First-principles data

Formula  Symmetry  Case  Functional  ΔE$_{f}$ [eV]
Co2 Pu1 Si2  Fmmm  neutral point defect V$_{Si}$, vs. pure elements, 30 atoms/cell  PET-OMat-S (machine-learned potential)  3.65